[r2SCAN+rVV10] one Zn adatom at the triangular-microfaceted B step of the Pd(111) surface (remark: this method missed its lab check on metal adatoms; the slab's magnetism may be an artefact): adatom binding energy at the foot of the step, relative to the free atom (negative if bound) = -2.960 eV